## wurtzite ZnO (space group P63mc), Cu on Zn's site, charge +1, spin 1, about C1 symmetry
DD-PBE0 on HSE06 geometries results
net spin on all the Cu atoms: 0.99 electrons
net spin on all the O atoms: 0.96 electrons
net spin on all the Zn atoms: 0.04 electrons